## Fr2AgTlI6 (space group Fm-3m), Sn substituting for Tl, 1 in 4
SCAN+rVV10 results
remark: doubtful: it includes the strain energy of another functional's geometry
energy of substitution: -0.9 eV

## La2Zn3GaGe4 (space group C222), K substituting for La, 1 in 6
MACE-MPA-0 (machine-learned potential) results
energy of substitution: 1.4 eV

## trirutile ZnTa2O6, Hf substitutional on Ta (Hf_Ta), 1 in 8
r²SCAN+SOC results
remark: doubtful: it includes the strain energy of another functional's geometry
energy of substitution: 1.0 eV

## TiAu2 (space group I4/mmm, tetragonal), Fe substitutional on Ti (Fe_Ti), 1 in 9
OFR2 results
remark: doubtful: it includes the strain energy of another functional's geometry
energy of substitution: 1.9 eV

## LaCuIn (space group P31m), Pb substituting for In, 1 in 9
r²SCAN+SOC results
energy of substitution: 0.1 eV

## Rh5PdSe8 (space group F222), S substituting for Se (next to 1 Pd and 3 Rh), 1 in 16
r2SCAN results
energy of substitution: -0.1 eV

## SrIr2P2 (space group P32, trigonal), Pt substitutional on Ir (Pt_Ir) (site 2 of 2), 1 in 18
BEEF-vdW results
remark: doubtful: it includes the strain energy of another functional's geometry
energy of substitution: 0.3 eV

## Hf2InC (space group R3m, rhombohedral), Zr substitutional on Hf (Zr_Hf) (site 1 of 2), 1 in 14
PBEsol results
energy of substitution: 0.0 eV

## Pt5Pd (space group P4/mmm, tetragonal), Fe substitutional on Pd (Fe_Pd), 1 in 4
HSE06 results
remark: doubtful: the cells may be in different spin or electronic states, so their differences needn't come from the stated change
energy of substitution: -2.6 eV

## CuZrP2 (space group P4/nmm, tetragonal), Mn substitutional on Cu (Mn_Cu), 1 in 8
HSE06 results
energy of substitution: 0.1 eV

## Zr2InAl (space group I4/mmm, tetragonal), Si substitutional on Al (Si_Al), 1 in 8
PBEsol results
energy of substitution: -0.1 eV

## Cd4Zn3Te7 (space group R3m, rhombohedral), Ag substitutional on Cd (Ag_Cd) (site 1 of 4), 1 in 12
HSE06 results
energy of substitution: 1.5 eV